First-principles data

Compound & Space group & Case & Theory & Electronic density of states near the Fermi level (within about 0.4 eV) [states/eV per atom] \\
\hline
rhombohedral Li4Pt3Si & R32 & Sn replacing Si (SnSi), 1/4 substitution & PBEsol & 0.269 \\